[DFT-PBEsol] KCu4S3 (P4/mmm), Ba substituting for K, 1 in 4: density of states within about 0.4 eV of the Fermi energy = 0.417 states/eV per atom
[SG4] Sc₆P₂Te₃S (P-1), N_P defect, 1 in 6: density of states within about 0.4 eV of the Fermi energy = 0.414 states/eV per atom
[DFT-PBEsol] Y5Ru2Ga (Fmmm), Zn substituting for Ga, 1 in 4: density of states within about 0.4 eV of the Fermi energy = 0.767 states/eV per atom
[hybrid DFT (HSE06)] Ru₃PtAl₄ (R-3m), Al_Ru× defect (14-fold site), 32-atom cell: density of states within about 0.4 eV of the Fermi energy = 0.158 states/eV per atom
[DFT (r2SCAN)] Sc₂Hf₃NbN₆ (C2/m), C_N defect (site 1 of 2), 1 in 18: density of states within about 0.4 eV of the Fermi energy = 0.250 states/eV per atom
[hybrid DFT (HSE06)] AgPd23Cu8B4 (P4mm): density of states within about 0.4 eV of the Fermi energy = 0.278 states/eV per atom
[DFT-PBEsol] MnFeAl₂ (Fm-3m): density of states within about 0.4 eV of the Fermi energy = 0.991 states/eV per atom, spin polarisation near the Fermi level = -73.54 %, largest atomic spin magnetic moment = 2.154 Bohr magnetons
[LDA+SOC] AlB2-type hafnium diboride (P6/mmm): density of states within about 0.4 eV of the Fermi energy = 0.094 states/eV per atom
[DFT (r2SCAN)] Mg₅YPt (Cmcm), Ni_Pt defect, 1 in 6: density of states within about 0.4 eV of the Fermi energy = 0.457 states/eV per atom
[SOGGA] YbNiGa (Pnma): density of states within about 0.4 eV of the Fermi energy = 0.624 states/eV per atom
[DFT-PBEsol] VRu4Si3 (P4/mmm), neutral Ru-on-V antisite, 32-atom cell: density of states within about 0.4 eV of the Fermi energy = 0.610 states/eV per atom, spin polarisation near the Fermi level = 33.20 %, M_tot per cell = 2.1 Bohr magnetons, largest atomic spin magnetic moment = 0.868 Bohr magnetons
[BEEF-vdW] Ir2NiO6 (P42/mnm): density of states within about 0.4 eV of the Fermi energy = 0.567 states/eV per atom, spin polarisation near the Fermi level = 20.67 %, largest atomic spin magnetic moment = 1.110 Bohr magnetons
[hybrid DFT (HSE06)] LaCuO3 (R-3c), Lu substituting for La, 1 in 8: density of states within about 0.4 eV of the Fermi energy = 0.186 states/eV per atom
[DFT-PBEsol] Cu3Au-type Ni₃Sn, As_Sn defect, 1 in 8: density of states within about 0.4 eV of the Fermi energy = 0.709 states/eV per atom
[r2SCAN+SOC] Zr2RhPt3Si4 (P-4m2), Hf substituting for Zr, 1 in 8: density of states within about 0.4 eV of the Fermi energy = 0.232 states/eV per atom
[WC] picotpaulite (Fe₂TlS₃), V_S× defect (4-fold site), 24-atom cell: density of states within about 0.4 eV of the Fermi energy = 0.878 states/eV per atom, spin polarisation near the Fermi level = 10.11 %, largest atomic spin magnetic moment = 2.379 Bohr magnetons
[DFT (r2SCAN)] Ca3Ni7SiGe (R3m): density of states within about 0.4 eV of the Fermi energy = 0.546 states/eV per atom, Hill-averaged shear modulus G_H = 52.42 GPa, VRH Young's modulus = 135.1 GPa, alloy formation enthalpy from the R-3m parent compounds Ca₃Ni₇Si₂ and Ca₃Ni₇Ge₂ = 3.357 meV/atom, Voigt-Reuss-Hill Poisson ratio ν_VRH = 0.288, longitudinal sound velocity v_l (polycrystalline) = 5.467 km/s
[DFT (LDA)] Ag₁₂AlSn₃ (P4/mmm), Au_Ag defect (site 1 of 5), 8.33% Au (remark: doubtful): density of states within about 0.4 eV of the Fermi energy = 0.285 states/eV per atom
[N12] Sc₂MoGa₅ (I4mm), V_Sc× defect, 32-atom cell: density of states within about 0.4 eV of the Fermi energy = 0.435 states/eV per atom
[DFT-PBEsol] Y4IrTe3 (Cmmm), neutral Y vacancy (next to 1 Ir and 5 Te), 32-atom cell: density of states within about 0.4 eV of the Fermi energy = 0.572 states/eV per atom
[DFT-PBEsol] Hf₃Au₅ (P4/mmm): density of states within about 0.4 eV of the Fermi energy = 0.518 states/eV per atom
[GFN1-xTB (tight binding)] Nb₂WMoSe₈ (P1): density of states within about 0.4 eV of the Fermi energy = 0.614 states/eV per atom
[DFT (LDA)] Y6Al2O (Fm-3m), Ge substituting for Al, 25% Ge: density of states within about 0.4 eV of the Fermi energy = 0.922 states/eV per atom
[DFT-PBEsol] YB₂C₂ (P4/mbm), V_Y× defect, 40-atom cell: density of states within about 0.4 eV of the Fermi energy = 0.127 states/eV per atom